Computed values

rhombohedral CoMnO6Rh2 (R3) was studied in r2SCAN+U, where its density equals 6.73 g cm⁻³ and its E_hull (compound itself excluded from the hull) equals 49 meV per atom.
Within DFT (r2SCAN), monoclinic LiO2Tb (C2/m) is found to have a density of 6.31 g cm⁻³ and an E_hull (compound itself excluded from the hull) of 58 meV per atom.
Within DFT (r2SCAN), cubic BaCsO6PaZr (F-43m) is found to have a density of 7.08 g cm⁻³, an E_hull (compound itself excluded from the hull) of 50 meV per atom and an atomisation energy per atom of 6.58 eV/atom.
Within DFT (PBE), rhombohedral Ba3Gd2O9Sc2 (R3) is found to have a density of 6.10 g cm⁻³ and an atomisation energy per atom of 6.22 eV/atom.
Within DFT (r2SCAN), tetragonal CrIrO6Ru (P42nm) is found to have a density of 7.95 g cm⁻³, an E_hull (compound itself excluded from the hull) of 5 meV per atom and an atomisation energy per atom of 5.22 eV/atom.
Within DFT (r2SCAN), wurtzite indium(III) nitride is found to have a density of 6.86 g cm⁻³. Measurements on it find a density of 6.81 g/cm³ (298 K).
Within DFT (r2SCAN), tetragonal La3Th4Y4 (I4/mmm) is found to have a density of 7.59 g cm⁻³, an E_hull (compound itself excluded from the hull) of 42 meV per atom, an atomisation energy per atom of 4.69 eV/atom and a DOS at the Fermi level of 1.47 per eV per atom.
Within DFT (PBE), CaZrNi2Sb2 (P-4m2) is found to have a density of 6.63 g cm⁻³, an atomisation energy per atom of 4.51 eV/atom and a DOS at the Fermi level of 0.26 per eV per atom.
Within DFT (r2SCAN), monoclinic B2Li5N4Na (P2/m) is found to have a density of 1.91 g cm⁻³, an E_hull (compound itself excluded from the hull) of 22 meV per atom and an atomisation energy per atom of 4.27 eV/atom.
Within r2SCAN+rVV10, monoclinic lead tetroxide (C2/m) is found to have a density of 9.60 g cm⁻³ and an atomisation energy per atom of 4.13 eV/atom. Experiment gives Pb3O4 (minium, P42/mbc) a density of 8.92 g/cm³. Experiment gives Pb3O4 (tetragonal, P42/mbc) a cohesive energy of 3.3927 eV per atom (0 K).
Within DFT (r2SCAN), CsCl-type europium monosulfide is found to have a density of 6.65 g cm⁻³, an E_hull (compound itself excluded from the hull) of 334 meV per atom, an atomisation energy per atom of 4.69 eV/atom and a DOS at the Fermi level of 0.26 per eV per atom. Measurements on EuS (Fm-3m) find a cohesive energy of 204.8 kcal/mol (298 K). Measurements on EuS (cubic, Fm-3m) find a density of 5.75 g/cm³.
TiNiZn2 (Fm-3m) was studied in DFT (r2SCAN), where its density equals 7.51 g cm⁻³, its E_hull (compound itself excluded from the hull) equals 93 meV per atom, its atomisation energy per atom equals 3.31 eV/atom and its DOS at the Fermi level equals 0.49 per eV per atom.
orthorhombic Br5MnTl3 (Cmcm) was studied in r2SCAN+rVV10, where its density equals 6.51 g cm⁻³, its E_hull (compound itself excluded from the hull) equals 70 meV per atom and its atomisation energy per atom equals 2.98 eV/atom.
HfMnP (P-62m) was studied in DFT (r2SCAN), where its density equals 10.13 g cm⁻³, its E_hull (compound itself excluded from the hull) equals 39 meV per atom, its atomisation energy per atom equals 5.33 eV/atom and its DOS at the Fermi level equals 0.43 per eV per atom.
hexagonal close-packed zinc was studied in DFT (r2SCAN), where its density equals 7.57 g cm⁻³, its E_hull (compound itself excluded from the hull) equals 0 meV per atom, its atomisation energy per atom equals 1.47 eV/atom and its DOS at the Fermi level equals 0.18 per eV per atom. In the lab, it shows a density of 7.14 g/cm³ (hcp, 293 K) and a cohesive energy of 130.7 kJ/mol (enthalpy of atomisation).
Within r2SCAN+U, triclinic Fe2Mo2O13Y3 (P1) is found to have a density of 5.06 g cm⁻³ and an E_hull (compound itself excluded from the hull) of 199 meV per atom.
monoclinic digallium triselenide was studied in r2SCAN+D3, where its density equals 5.08 g cm⁻³ and its E_hull (compound itself excluded from the hull) equals -25 meV per atom.
Within DFT (r2SCAN), LaMn3Cr4O12 (Im-3) is found to have a density of 5.79 g cm⁻³, an E_hull (compound itself excluded from the hull) of -9 meV per atom and an atomisation energy per atom of 5.60 eV/atom.
Within r2SCAN+rVV10, triclinic Ca6I10Pt (P-1) is found to have a density of 4.35 g cm⁻³ and an atomisation energy per atom of 3.63 eV/atom.
Within DFT (r2SCAN), rhombohedral Cd3PtZn (R-3m) is found to have a density of 8.76 g cm⁻³, an E_hull (compound itself excluded from the hull) of 32 meV per atom, an atomisation energy per atom of 2.33 eV/atom and a DOS at the Fermi level of 0.22 per eV per atom.
Within DFT (r2SCAN), cubic LiRhSnZr (F-43m) is found to have a density of 7.94 g cm⁻³, an E_hull (compound itself excluded from the hull) of -118 meV per atom and an atomisation energy per atom of 4.82 eV/atom.
Within r2SCAN+rVV10, orthorhombic Al2EuSe4 (Cccm) is found to have a density of 4.78 g cm⁻³, an E_hull (compound itself excluded from the hull) of -54 meV per atom and an atomisation energy per atom of 4.39 eV/atom. Measurements on Al2EuSe4 (orthorhombic) find a density of 4.75 g/cm³ (X-ray density).
cubic double perovskite BiBr6Cs2In was studied in r2SCAN+rVV10, where its density equals 4.47 g cm⁻³, its E_hull (compound itself excluded from the hull) equals 72 meV per atom and its atomisation energy per atom equals 2.90 eV/atom.
Within r2SCAN+rVV10, SrCrO2 (P4/mmm) is found to have a density of 5.33 g cm⁻³ and an atomisation energy per atom of 5.43 eV/atom.